First-principles data

PbSe (#63) | HSE06 with spin-orbit coupling | ΔEg (smallest vertical gap minus band gap, HSE06 with SOC) 0.01 eV | HSE06 band gap reduction due to spin-orbit coupling 0.45 eV
HfAg3 (#123) | r2SCAN+D4 | volume 18 A^3/atom